We ran r2SCAN on MgCd4S5 (R3m) (-3.6% biaxial strain in the (11-20) plane) and found that its energy relative to the unstrained cell is 17.29 meV/atom and its mean in-plane stress, positive in tension is -3.017 GPa.
When BN (F-43m) (+4.5% shear strain between [110] and [001]) is calculated with r2SCAN, the energy relative to the unstrained cell is 17.35 meV/atom and the shear stress is 20.93 GPa.
We ran PBEsol on Cs2OsO2F4 (C2/m) (-2.4% uniaxial strain along [001]) and found that its energy relative to the unstrained cell is 0.743 meV/atom and its uniaxial stress, positive in tension is -0.547 GPa.
We ran r2SCAN on KSrCO3F (P-6m2) (-1% biaxial strain in the (0001) plane) and found that its energy relative to the unstrained cell is 1.698 meV/atom and its mean in-plane stress, positive in tension is -1.365 GPa.
When PtNiGe2Si2 (R-3m) (+2.4% uniaxial strain along [0001], other dimensions held) is calculated with MACE-MPA-0 (machine-learned potential), the energy relative to the unstrained cell is 5.386 meV/atom and the uniaxial stress, positive in tension is 4.362 GPa.
We ran PBEsol on corundum-type indium(III) oxide (+0.75% biaxial strain in the (11-20) plane) and found that its energy relative to the unstrained cell is 1.040 meV/atom and its mean in-plane stress, positive in tension is 1.718 GPa.
We ran r2SCAN on TeSe3O12 (P2) (+1.5% shear strain between [001] and [010]) and found that its energy relative to the unstrained cell is 0.625 meV/atom and its shear stress is 1.210 GPa.
We ran LDA on MgCd2S3 (P3m1) (-2% biaxial strain in the (0001) plane) and found that its energy relative to the unstrained cell is 5.865 meV/atom and its mean in-plane stress, positive in tension is -2.038 GPa.
We ran optPBE-vdW on CdZnSSe (Pmm2) (+2.4% biaxial strain in the (001) plane) and found that its energy relative to the unstrained cell is 4.374 meV/atom and its mean in-plane stress, positive in tension is 1.234 GPa.
We ran r2SCAN on InAl2NAs2 (P3m1) (-3% biaxial strain in the (0001) plane) and found that its energy relative to the unstrained cell is 22.66 meV/atom and its mean in-plane stress, positive in tension is -6.212 GPa.
When Al3B2P3As2 (R3m) (+0.75% biaxial strain in the (0001) plane) is calculated with OFR2, the energy relative to the unstrained cell is 1.249 meV/atom and the mean in-plane stress, positive in tension is 1.451 GPa.
When MgBi2O6 (P42/mnm) (-1% biaxial strain in the (001) plane) is calculated with PET-OMat-S (machine-learned potential), the energy relative to the unstrained cell is 1.550 meV/atom and the mean in-plane stress, positive in tension is -1.882 GPa.
When cooperite (platinum(II) sulfide) (-1.5% uniaxial strain along [100]) is calculated with BEEF-vdW, the energy relative to the unstrained cell is 2.024 meV/atom and the uniaxial stress, positive in tension is -2.181 GPa.
We ran PET-MAD-S 1.6 (machine-learned potential) on SrO2 (Cmcm) (+1.5% uniaxial strain along [001]) (remark: doubtful: it relaxed to a cell whose proportions differ from the given one's by over 8%) and found that its energy relative to the unstrained cell is 1.918 meV/atom and its uniaxial stress, positive in tension is 2.350 GPa.
We ran PBEsol+D3 on Al2PAs (P-4m2) (-3% biaxial strain in the (110) plane, other dimensions held) and found that its energy relative to the unstrained cell is 23.53 meV/atom and its mean in-plane stress, positive in tension is -6.201 GPa.
We ran r2SCAN on LaAuSn (P63mc) (+1% biaxial strain in the (0001) plane) and found that its energy relative to the unstrained cell is 2.001 meV/atom and its mean in-plane stress, positive in tension is 1.210 GPa.